Relaxed structures from a DFT study of a Si vacancy near the interface of SiO2 on the polar faces of 4H-SiC (model 4)

They can include metastable forms and reference structures, such as a clean host or a free molecule. Learned potentials proposed many of the starting structures, and made any amorphous part.

A periodic cell (C92H8O62Si117, net moment 2 μB), relaxed in r2SCAN:
279
Lattice="11.0972 0 0 -0.4268 11.089 0 -0.2095 -0.4619 25.8273" pbc="T T T"
C 10.212 9.21 0.548
C 8.886 4.118 0.641
C 1.646 0.39 0.701
C 9.738 1.119 0.712
C 6.715 1.917 0.681
C 0.764 3.326 0.705
C 7.178 9.959 0.675
C 4.183 10.662 0.732
C 3.771 2.572 0.824
C 5.923 4.713 0.81
C 2.951 5.527 0.77
C -0.046 6.274 0.751
C 8.046 7.028 0.788
C 5.073 7.732 0.822
C 2.184 8.555 0.753
Si 6.321 0.15 1.243
Si 0.351 1.605 1.334
Si 8.453 2.369 1.294
Si 10.595 4.565 1.337
Si 1.68 6.779 1.288
Si 9.77 7.516 1.305
Si 0.804 9.742 1.298
Si 8.921 10.456 1.254
Si 3.351 0.839 1.365
Si 2.481 3.813 1.352
Si 7.63 5.301 1.372
Si 4.646 6.003 1.362
Si 6.772 8.236 1.381
Si 5.447 3.053 1.514
Si 3.843 8.968 1.505
C 6.361 0.128 3.176
C 0.364 1.597 3.224
C 8.475 2.347 3.209
C 10.605 4.553 3.233
C 1.662 6.778 3.199
C 9.767 7.521 3.216
C 0.796 9.72 3.202
C 8.916 10.458 3.18
C 3.36 0.844 3.255
C 5.48 3.057 3.348
C 2.494 3.808 3.253
C 7.628 5.291 3.263
C 4.658 6.016 3.264
C 6.777 8.254 3.266
C 3.811 8.984 3.34
Si 1.655 0.349 3.847
Si 9.754 1.1 3.839
Si -0.05 6.288 3.844
Si 10.187 9.236 3.847
Si 7.205 9.984 3.845
Si 6.784 1.83 3.883
Si 3.762 2.57 3.909
Si 0.787 3.32 3.868
Si 8.907 4.059 3.873
Si 5.928 4.797 3.911
Si 2.933 5.54 3.862
Si 8.064 7.022 3.873
Si 5.085 7.743 3.914
Si 2.077 8.498 3.862
Si 4.231 10.725 3.875
C 1.525 0.477 5.696
C 9.748 1.102 5.742
C -0.068 6.271 5.74
C 2.016 8.313 5.691
C 10.178 9.237 5.743
C 7.21 9.981 5.748
C 4.416 10.786 5.704
C 6.792 1.848 5.774
C 3.781 2.581 5.785
C 0.788 3.322 5.755
C 8.909 4.053 5.762
C 5.929 4.799 5.787
C 2.934 5.535 5.752
C 8.056 7.016 5.764
C 5.078 7.752 5.788
Si 8.051 0.608 6.407
Si 5.073 1.368 6.423
Si 2.085 2.098 6.411
Si 10.185 2.821 6.399
Si 7.212 3.567 6.412
Si 4.216 4.307 6.395
Si 1.221 5.051 6.378
Si 9.331 5.777 6.388
Si 6.35 6.522 6.413
Si 3.37 7.268 6.402
Si 0.346 8.006 6.394
Si 8.477 8.744 6.388
Si 5.501 9.474 6.417
Si 10.598 10.947 6.399
C -0.067 -0.116 8.286
C 8.052 0.611 8.307
C 5.076 1.356 8.312
C 2.072 2.112 8.289
C 10.184 2.823 8.306
C 7.209 3.567 8.311
C 4.217 4.303 8.276
C 1.221 5.05 8.265
C 9.328 5.78 8.282
C 6.337 6.524 8.298
C 3.361 7.263 8.284
C 0.356 8.008 8.284
C 8.474 8.748 8.284
C 5.502 9.486 8.312
C 2.505 10.238 8.485
Si 1.641 0.396 8.896
Si 9.75 1.099 8.946
Si 6.781 1.846 8.948
Si 3.787 2.584 8.908
Si 0.79 3.34 8.923
Si 8.916 4.061 8.941
Si 5.917 4.794 8.918
Si 2.934 5.528 8.887
Si -0.06 6.271 8.893
Si 8.042 7.016 8.9
Si 5.06 7.764 8.929
Si 2.075 8.488 8.889
Si 10.178 9.252 8.907
Si 7.21 9.98 8.944
Si 4.231 10.72 8.942
C 1.653 0.403 10.78
C 6.78 1.847 10.847
C 3.791 2.579 10.778
C 0.789 3.346 10.821
C 8.921 4.067 10.848
C 5.909 4.788 10.802
C 2.937 5.515 10.755
C -0.054 6.272 10.767
C 8.036 7.016 10.77
C 5.056 7.766 10.823
C 2.079 8.493 10.783
C 10.184 9.259 10.785
C 7.21 9.983 10.849
C 9.745 1.096 10.855
C 4.221 10.711 10.862
Si 9.76 7.516 11.342
Si 3.365 0.883 11.442
Si 0.362 1.615 11.428
Si 2.522 3.79 11.424
Si 7.61 5.291 11.426
Si 4.624 6.029 11.405
Si 1.664 6.749 11.366
Si 6.775 8.255 11.442
Si 0.81 9.76 11.368
Si 6.357 0.124 11.496
Si 8.483 2.349 11.501
Si 5.469 3.062 11.454
Si 10.625 4.587 11.504
Si 3.76 8.979 11.489
Si 8.914 10.45 11.527
C 1.7 6.699 13.209
C 9.753 7.513 13.16
C 0.85 9.806 13.213
C 0.35 1.618 13.285
C 2.634 3.672 13.327
C 7.572 5.278 13.309
C 4.604 6.032 13.277
C 6.781 8.247 13.334
C 6.353 0.126 13.395
C 3.402 1.033 13.363
C 8.465 2.362 13.425
C 5.315 3.016 13.372
C 10.652 4.611 13.514
C 3.739 8.979 13.468
C 8.922 10.42 13.56
C 3.778 2.58 13.795
Si 8.101 7.018 13.835
Si 1.669 0.425 13.881
Si 5.816 4.777 13.907
Si 2.936 5.465 13.885
Si 5.09 7.71 13.943
Si 1.906 8.43 13.942
Si 9.78 1.114 14.019
Si 6.733 1.864 14.02
Si 0.863 3.291 13.978
Si 8.865 4.115 14.034
Si 0.005 6.482 13.951
Si 10.353 9.109 13.955
Si 4.19 10.761 13.985
Si 7.138 9.941 14.078
H 3.761 2.595 14.888
C 0.385 8.018 15.167
O 8.427 6.979 15.449
O 1.496 0.451 15.53
O 5.648 4.895 15.537
O 2.813 5.436 15.517
O 0.889 3.028 15.623
O 5.362 7.499 15.56
O 4.243 10.682 15.629
O 10.054 1.221 15.653
O 6.92 1.921 15.65
O 8.599 4.347 15.659
O 6.756 9.86 15.705
Si 0.471 1.546 16.19
H 0.387 8.074 16.249
Si 8.445 5.742 16.503
Si 5.598 6.201 16.52
Si 5.44 10.212 16.627
Si 2.884 5.496 17.127
Si 6.71 1.849 17.247
O 7.032 6.016 17.31
O 9.771 5.738 17.414
O 1.431 6.104 17.537
O 4.293 6.262 17.487
O 6.245 0.354 17.593
O 5.5 2.859 17.582
O 0.575 1.466 17.778
O 4.852 9.189 17.763
O 3.173 4.107 17.909
O 8.006 2.04 18.216
Si -0.035 6.212 18.242
O -0.366 7.768 18.576
Si 4.45 3.432 18.661
O 10.487 10.388 19.142
Si 0.234 0.879 19.239
Si 4.571 9.615 19.317
O 3.929 -0.266 19.468
O 3.737 2.286 19.501
O 0.039 5.242 19.559
Si -0.026 8.958 19.617
O 5.379 4.316 19.678
O 1.578 9.01 19.748
O 10.11 1.786 19.818
Si 8.49 1.977 19.779
O 5.955 9.983 20.007
O 1.578 0.932 20.142
Si 3.197 0.965 20.205
O 2.244 6.47 20.23
O 4.02 8.361 20.191
O 7.914 3.384 20.39
Si 2.519 8.023 20.62
O 7.943 0.763 20.719
Si 1.081 5.455 20.761
Si 6.43 3.89 20.854
O 8.258 9.279 20.932
O 10.579 8.49 21.091
Si 7.064 10.344 21.08
O 1.813 4.156 21.401
O 5.798 2.593 21.583
O 8.572 6.749 21.715
O 3.643 1.076 21.771
Si 9.153 8.258 21.794
O 6.536 5.138 21.874
O 0.392 6.176 22.038
O 2.137 8.216 22.2
Si 4.572 2.16 22.52
O 6.557 10.076 22.601
Si 7.488 6.105 22.742
Si 2.449 4.375 22.898
O 3.792 3.514 22.951
Si 1.389 7.026 23.03
O 2.617 5.956 23.296
O 6.634 7.377 23.366
O 9.185 8.559 23.401
Si 6.251 8.945 23.727
O 5.207 1.542 23.885
O 8.24 5.177 23.884
O 4.644 9.034 23.942
O 7.655 2.552 24.041
O 2.969 -0.347 24.135
O 0.998 1.434 24.102
O 10.123 3.256 24.088
O 1.475 3.931 24.082
O -0.024 10.062 24.069
O 0.331 7.47 24.175
Si 10.372 8.681 24.51
Si 8.654 3.733 24.574
Si 1.472 0.004 24.672
Si 0.475 2.848 24.686
Si 6.275 2.28 24.858
Si 3.469 9.625 24.867
O 7.048 9.453 25.048
O 5.745 3.84 25.217
O 2.458 8.326 25.192
H 9.532 0.666 25.439
H 2.788 5.069 25.507
H -0.269 5.794 25.484
H 7.796 6.567 25.525
H 3.629 2.126 25.558
H 4.807 7.275 25.556

A periodic cell (C92H8O62Si117, charge -2, net moment 2 μB), relaxed in r2SCAN:
279
Lattice="11.0972 0 0 -0.4268 11.089 0 -0.2095 -0.4619 25.8273" pbc="T T T"
C 8.883 4.117 0.646
C 10.212 9.211 0.559
C 1.648 0.388 0.714
C 9.736 1.119 0.716
C 6.712 1.913 0.689
C 0.763 3.327 0.709
C 7.176 9.959 0.689
C 4.181 10.658 0.744
C 3.769 2.567 0.833
C 5.919 4.713 0.819
C 2.949 5.526 0.775
C -0.046 6.275 0.756
C 8.043 7.029 0.795
C 5.068 7.735 0.834
C 2.184 8.552 0.768
Si 6.317 0.145 1.276
Si 8.45 2.365 1.311
Si 1.68 6.778 1.317
Si 9.769 7.515 1.322
Si 0.81 9.739 1.331
Si 8.918 10.457 1.273
Si 3.353 0.834 1.399
Si 0.349 1.603 1.351
Si 2.483 3.812 1.369
Si 10.595 4.567 1.352
Si 7.626 5.301 1.385
Si 4.642 6.005 1.379
Si 6.767 8.235 1.399
Si 5.444 3.052 1.53
Si 3.836 8.969 1.544
C 6.351 0.125 3.188
C 0.361 1.597 3.224
C 8.471 2.347 3.215
C 10.603 4.554 3.237
C 1.662 6.782 3.208
C 9.765 7.521 3.222
C 0.796 9.718 3.219
C 8.914 10.457 3.187
C 3.358 0.841 3.272
C 2.492 3.808 3.259
C 7.626 5.291 3.268
C 4.656 6.015 3.272
C 6.775 8.254 3.274
C 5.478 3.056 3.356
C 3.805 8.986 3.363
Si 9.755 1.1 3.849
Si 1.654 0.347 3.881
Si 6.778 1.822 3.901
Si 3.759 2.562 3.926
Si 0.786 3.318 3.877
Si 8.906 4.057 3.882
Si 5.923 4.796 3.922
Si 2.926 5.543 3.88
Si -0.045 6.29 3.861
Si 8.062 7.025 3.884
Si 5.076 7.75 3.935
Si 10.192 9.237 3.863
Si 7.198 9.988 3.863
Si 2.075 8.5 3.955
Si 4.218 10.72 3.972
C 1.518 0.482 5.703
C 9.741 1.1 5.747
C -0.082 6.269 5.749
C 2.025 8.387 5.749
C 10.183 9.23 5.748
C 6.793 1.861 5.784
C 3.786 2.576 5.791
C 0.789 3.328 5.761
C 8.907 4.054 5.767
C 5.93 4.801 5.793
C 2.942 5.529 5.762
C 8.053 7.015 5.769
C 5.071 7.757 5.796
C 7.217 9.972 5.758
C 4.339 10.771 5.764
Si 8.044 0.607 6.396
Si 5.068 1.315 6.403
Si 2.084 2.082 6.396
Si 10.187 2.818 6.39
Si 7.211 3.564 6.407
Si 4.21 4.301 6.388
Si 1.221 5.057 6.368
Si 9.333 5.777 6.382
Si 6.338 6.533 6.407
Si 3.324 7.307 6.379
Si 0.398 8.012 6.372
Si 8.484 8.748 6.38
Si 5.463 9.518 6.394
Si 10.613 10.947 6.383
C -0.064 -0.119 8.282
C 8.054 0.61 8.307
C 5.083 1.355 8.312
C 2.075 2.109 8.286
C 10.186 2.82 8.305
C 7.212 3.566 8.313
C 4.219 4.301 8.276
C 1.222 5.048 8.265
C 9.328 5.778 8.284
C 6.338 6.523 8.299
C 3.361 7.258 8.282
C 0.357 8.002 8.283
C 8.477 8.745 8.284
C 5.507 9.486 8.311
C 2.512 10.234 8.464
Si 1.656 0.381 8.87
Si 9.754 1.092 8.93
Si 6.778 1.842 8.935
Si 3.793 2.577 8.89
Si 0.797 3.335 8.908
Si 8.918 4.059 8.929
Si 5.917 4.793 8.905
Si 2.938 5.533 8.872
Si -0.056 6.275 8.879
Si 8.043 7.016 8.888
Si 5.056 7.768 8.907
Si 2.081 8.5 8.856
Si 10.186 9.246 8.888
Si 7.206 9.976 8.927
Si 4.221 10.714 8.908
C 1.655 0.4 10.772
C 6.784 1.845 10.847
C 3.793 2.576 10.773
C 0.792 3.342 10.819
C 8.923 4.064 10.847
C 5.911 4.786 10.801
C 2.939 5.512 10.753
C -0.052 6.269 10.766
C 8.038 7.014 10.769
C 5.059 7.764 10.818
C 2.08 8.488 10.776
C 10.187 9.257 10.78
C 7.213 9.982 10.847
C 9.748 1.094 10.852
C 4.225 10.709 10.857
Si 9.764 7.514 11.33
Si 3.368 0.877 11.425
Si 0.368 1.609 11.415
Si 5.471 3.058 11.441
Si 2.525 3.787 11.41
Si 7.613 5.289 11.414
Si 4.625 6.029 11.391
Si 1.668 6.75 11.352
Si 6.775 8.254 11.428
Si 0.817 9.756 11.352
Si 6.356 0.12 11.482
Si 8.486 2.345 11.489
Si 10.629 4.584 11.489
Si 3.76 8.979 11.467
Si 8.917 10.447 11.509
C 1.702 6.696 13.204
C 9.757 7.511 13.155
C 0.852 9.803 13.207
C 0.352 1.615 13.282
C 2.636 3.669 13.322
C 7.575 5.277 13.307
C 4.606 6.03 13.272
C 6.783 8.246 13.331
C 6.355 0.123 13.394
C 3.404 1.031 13.357
C 8.468 2.36 13.424
C 5.317 3.013 13.368
C 10.655 4.608 13.512
C 3.741 8.977 13.465
C 8.925 10.417 13.56
C 3.78 2.576 13.791
Si 8.104 7.018 13.822
Si 1.672 0.421 13.868
Si 5.819 4.775 13.894
Si 2.937 5.463 13.87
Si 0.008 6.479 13.941
Si 5.09 7.71 13.93
Si 1.91 8.428 13.93
Si 10.356 9.108 13.944
Si 9.782 1.11 14.009
Si 6.734 1.862 14.007
Si 0.865 3.288 13.966
Si 8.87 4.113 14.024
Si 4.191 10.758 13.97
Si 7.141 9.939 14.068
H 3.762 2.591 14.884
C 0.387 8.016 15.161
O 8.425 6.981 15.445
O 1.501 0.449 15.526
O 5.654 4.891 15.532
O 2.819 5.432 15.511
O 6.918 1.922 15.647
O 0.893 3.028 15.62
O 5.362 7.5 15.556
O 4.241 10.682 15.623
O 10.055 1.219 15.65
O 8.608 4.346 15.658
O 6.759 9.86 15.705
Si 0.474 1.544 16.174
H 0.391 8.075 16.243
Si 8.448 5.743 16.491
Si 5.603 6.2 16.506
Si 5.438 10.212 16.614
Si 2.89 5.497 17.114
Si 6.71 1.845 17.238
O 7.036 6.015 17.305
O 9.77 5.746 17.418
O 1.437 6.104 17.535
O 4.301 6.259 17.482
O 6.237 0.354 17.589
O 5.506 2.86 17.588
O 0.574 1.466 17.768
O 4.85 9.193 17.761
O 3.176 4.111 17.908
O 8.003 2.029 18.216
Si -0.03 6.215 18.236
O -0.356 7.771 18.578
Si 4.454 3.438 18.66
O 10.489 10.389 19.14
Si 0.235 0.882 19.228
Si 4.575 9.622 19.312
O 3.935 -0.258 19.472
O 3.737 2.291 19.497
O 0.047 5.25 19.557
Si -0.024 8.96 19.622
O 5.381 4.321 19.679
O 10.107 1.781 19.812
Si 8.486 1.97 19.778
O 1.579 9.02 19.754
O 5.962 9.983 20.001
O 1.579 0.938 20.133
Si 3.2 0.974 20.208
O 2.25 6.481 20.223
O 4.022 8.371 20.19
O 7.91 3.378 20.386
Si 2.522 8.031 20.625
O 7.941 0.759 20.724
Si 1.089 5.467 20.76
Si 6.429 3.893 20.858
O 8.26 9.281 20.939
O 10.578 8.498 21.093
Si 7.061 10.339 21.09
O 1.819 4.166 21.395
O 5.79 2.599 21.581
O 8.579 6.755 21.726
O 3.641 1.087 21.771
Si 9.157 8.266 21.812
O 6.545 5.146 21.866
O 0.401 6.19 22.033
O 2.141 8.221 22.201
Si 4.571 2.166 22.533
O 6.545 10.068 22.602
Si 7.495 6.105 22.754
O 3.785 3.52 22.95
Si 2.44 4.378 22.904
Si 1.391 7.037 23.044
O 2.617 5.96 23.292
O 6.632 7.377 23.361
O 9.187 8.574 23.41
Si 6.238 8.943 23.745
O 5.21 1.547 23.886
O 8.246 5.168 23.879
O 4.632 9.032 23.942
O 7.646 2.555 24.041
O 2.97 -0.354 24.141
O 1.014 1.437 24.108
O 10.117 3.236 24.09
O 1.449 3.936 24.066
O -0.021 10.069 24.074
O 0.318 7.476 24.167
Si 10.371 8.694 24.537
Si 8.654 3.724 24.592
Si 1.478 0.005 24.697
Si 0.472 2.842 24.702
Si 6.274 2.279 24.879
Si 3.465 9.621 24.894
O 7.04 9.448 25.054
O 5.745 3.841 25.22
O 2.447 8.324 25.195
H 9.525 0.663 25.443
H 2.79 5.069 25.514
H -0.269 5.793 25.49
H 7.794 6.57 25.532
H 3.624 2.115 25.568
H 4.795 7.279 25.57

A periodic cell (C92H8O62Si117, net moment 2 μB), relaxed in r2SCAN:
279
Lattice="11.0972 0 0 -0.4268 11.089 0 -0.2095 -0.4619 25.8273" pbc="T T T"
C 8.907 4.156 0.649
C 10.238 9.238 0.567
C 1.666 0.418 0.731
C 9.768 1.15 0.733
C 6.733 1.953 0.695
C 0.779 3.353 0.734
C 7.195 9.994 0.687
C 3.781 2.611 0.846
C 5.932 4.756 0.818
C 2.956 5.584 0.809
C -0.01 6.315 0.797
C 8.06 7.064 0.798
C 2.214 8.606 0.835
C 4.201 10.709 0.777
C 5.072 7.794 0.891
Si 6.339 0.188 1.268
Si 8.479 2.404 1.297
Si 9.786 7.546 1.323
Si 0.821 9.778 1.341
Si 8.941 10.484 1.261
Si 3.364 0.876 1.403
Si 0.381 1.628 1.377
Si 2.494 3.861 1.369
Si 10.617 4.6 1.358
Si 7.643 5.334 1.376
Si 4.657 6.051 1.387
Si 1.704 6.841 1.37
Si 6.787 8.272 1.401
Si 5.461 3.093 1.521
Si 3.864 9.053 1.614
C 6.396 0.17 3.206
C 8.511 2.38 3.205
C 9.778 7.542 3.231
C 0.804 9.752 3.238
C 8.935 10.481 3.185
C 3.359 0.891 3.289
C 0.402 1.604 3.278
C 2.5 3.864 3.265
C 10.629 4.584 3.252
C 7.639 5.315 3.267
C 4.667 6.061 3.287
C 1.69 6.861 3.291
C 6.793 8.283 3.284
C 5.492 3.087 3.353
C 3.842 9.104 3.479
Si 9.775 1.12 3.847
Si 1.68 0.348 3.925
Si 6.823 1.87 3.871
Si 3.758 2.62 3.906
Si 0.805 3.34 3.885
Si 8.926 4.086 3.877
Si 5.937 4.826 3.916
Si 2.945 5.588 3.893
Si -0.034 6.319 3.871
Si 8.074 7.042 3.882
Si 5.101 7.787 3.947
Si 10.194 9.254 3.862
Si 7.229 10.009 3.852
Si 2.094 8.591 3.97
Si 4.292 10.896 4.025
C 9.773 1.099 5.742
C 6.816 1.835 5.747
C 7.24 9.985 5.744
C 3.767 2.59 5.769
C 0.809 3.288 5.766
C 8.915 4.054 5.764
C 5.93 4.797 5.786
C 2.928 5.591 5.773
C -0.049 6.28 5.758
C 8.057 7.014 5.769
C 5.082 7.756 5.808
C 10.178 9.23 5.751
C 1.729 0.207 5.854
C 2.054 8.684 5.879
Si 5.074 1.286 6.225
Si 8.074 0.604 6.395
Si 2.092 2.032 6.408
Si 10.191 2.816 6.397
Si 7.207 3.556 6.404
Si 4.21 4.318 6.394
Si 1.23 5.037 6.386
Si 9.336 5.777 6.392
Si 6.351 6.515 6.421
Si 3.35 7.338 6.426
Si 0.349 8.012 6.411
Si 8.483 8.736 6.391
Si 5.561 9.467 6.423
Si 10.604 10.939 6.399
C 2.101 10.11 6.54
C 2.408 10.186 8.082
C 5.044 1.284 8.185
C 11.004 -0.136 8.282
C 8.043 0.589 8.289
C 2.056 2.082 8.279
C 10.173 2.805 8.3
C 7.191 3.538 8.297
C 4.207 4.282 8.266
C 1.212 5.03 8.267
C 9.313 5.759 8.282
C 6.327 6.5 8.299
C 3.349 7.253 8.296
C 0.33 7.981 8.293
C 8.459 8.729 8.282
C 5.497 9.455 8.308
Si 3.779 2.544 8.85
Si 4.163 10.67 8.822
Si 1.624 0.356 8.863
Si 9.733 1.081 8.936
Si 6.748 1.804 8.89
Si 0.781 3.316 8.912
Si 8.899 4.036 8.931
Si 5.905 4.769 8.909
Si 2.925 5.509 8.879
Si -0.077 6.246 8.892
Si 8.03 6.996 8.898
Si 5.053 7.738 8.927
Si 2.048 8.479 8.871
Si 10.158 9.233 8.906
Si 7.198 9.961 8.937
C 1.646 0.363 10.736
C 3.784 2.546 10.731
C 2.925 5.494 10.743
C 9.728 1.072 10.84
C 6.75 1.816 10.801
C 0.778 3.318 10.806
C 8.903 4.041 10.835
C 5.896 4.764 10.79
C -0.069 6.247 10.763
C 8.022 6.993 10.765
C 5.043 7.743 10.816
C 2.062 8.484 10.751
C 10.163 9.236 10.781
C 7.191 9.961 10.835
C 4.17 10.677 10.772
Si 1.651 6.73 11.345
Si 9.745 7.491 11.336
Si 6.317 0.095 11.442
Si 3.349 0.854 11.4
Si 0.351 1.584 11.398
Si 5.453 3.034 11.424
Si 2.514 3.761 11.394
Si 7.596 5.266 11.416
Si 4.611 6.005 11.393
Si 6.76 8.232 11.432
Si 0.791 9.735 11.353
Si 8.459 2.32 11.474
Si 10.611 4.558 11.493
Si 3.741 8.958 11.458
Si 8.894 10.429 11.518
C 1.687 6.678 13.188
C 9.739 7.489 13.153
C 0.833 9.782 13.195
C 3.386 1.007 13.325
C 0.338 1.589 13.257
C 5.299 2.99 13.344
C 2.625 3.645 13.298
C 7.557 5.255 13.3
C 4.589 6.009 13.263
C 6.768 8.224 13.322
C 6.324 0.099 13.352
C 8.444 2.335 13.401
C 3.724 8.959 13.441
C 10.639 4.584 13.499
C 8.903 10.397 13.546
C 3.764 2.551 13.764
Si 8.087 6.994 13.828
Si 1.655 0.4 13.857
Si 5.8 4.751 13.889
Si 2.921 5.439 13.866
Si -0.006 6.458 13.936
Si 5.075 7.688 13.925
Si 1.893 8.408 13.923
Si 10.338 9.086 13.943
Si 9.765 1.091 13.996
Si 6.711 1.837 13.991
Si 0.852 3.263 13.951
Si 8.85 4.089 14.02
Si 4.169 10.738 13.957
Si 7.114 9.922 14.054
H 3.746 2.56 14.858
C 0.377 7.995 15.153
O 8.416 6.954 15.441
O 1.486 0.429 15.507
O 5.628 4.869 15.519
O 2.788 5.405 15.5
O 5.347 7.478 15.543
O 10.045 1.205 15.629
O 6.894 1.896 15.624
O 0.885 3.003 15.596
O 8.59 4.322 15.648
O 4.219 10.668 15.603
O 6.728 9.856 15.682
Si 0.463 1.525 16.169
H 0.384 8.051 16.235
Si 8.432 5.716 16.495
Si 5.581 6.177 16.5
Si 5.413 10.206 16.608
Si 2.866 5.469 17.111
Si 6.699 1.839 17.225
O 7.014 5.989 17.293
O 9.752 5.715 17.418
O 1.412 6.071 17.53
O 4.273 6.242 17.464
O 6.213 0.351 17.574
O 5.508 2.866 17.573
O 4.832 9.185 17.748
O 0.567 1.451 17.757
O 3.167 4.086 17.901
O 8.001 2.017 18.19
Si -0.051 6.189 18.243
O -0.374 7.748 18.573
Si 4.454 3.427 18.654
O 10.497 10.373 19.125
Si 0.235 0.866 19.223
Si 4.579 9.597 19.312
O 3.949 -0.28 19.505
O 3.754 2.27 19.491
O 0.026 5.231 19.569
Si -0.02 8.943 19.604
O 5.374 4.318 19.675
O 1.585 8.99 19.721
O 10.1 1.761 19.801
Si 8.48 1.966 19.756
O 5.982 9.934 19.985
O 1.583 0.928 20.123
Si 3.204 0.963 20.212
O 2.236 6.454 20.232
O 4.026 8.336 20.175
O 7.909 3.38 20.36
Si 2.523 8.01 20.605
O 7.91 0.766 20.703
Si 6.435 3.897 20.845
Si 1.068 5.45 20.772
O 8.289 9.318 20.962
O -0.502 8.492 21.086
Si 7.059 10.342 21.078
O 1.794 4.154 21.427
O 5.804 2.608 21.587
O 8.577 6.776 21.72
O 3.638 1.099 21.781
Si 9.175 8.278 21.808
O 6.559 5.148 21.863
O 0.386 6.184 22.047
O 2.143 8.223 22.183
Si 4.578 2.179 22.526
O 6.532 10.075 22.594
Si 7.496 6.122 22.743
Si 2.453 4.388 22.913
O 3.8 3.536 22.951
Si 1.395 7.039 23.021
O 2.623 5.973 23.292
O 6.64 7.391 23.377
O 9.218 8.57 23.417
Si 6.251 8.958 23.743
O 5.218 1.572 23.895
O 8.254 5.2 23.886
O 4.649 9.042 23.989
O 1.023 1.459 24.13
O 7.668 2.583 24.057
O 10.145 3.279 24.104
O 1.5 3.954 24.119
O -0.004 10.091 24.091
O 2.989 -0.334 24.172
O 0.371 7.5 24.187
Si 10.402 8.703 24.528
Si 8.674 3.762 24.583
Si 1.493 0.028 24.703
Si 0.493 2.87 24.715
Si 6.284 2.313 24.868
Si 3.485 9.646 24.923
O 7.058 9.479 25.055
O 5.748 3.872 25.225
O 2.483 8.353 25.275
H 9.588 0.7 25.46
H 2.76 5.159 25.546
H -0.189 5.841 25.529
H 7.811 6.608 25.535
H 3.63 2.148 25.579
H 4.764 7.372 25.63
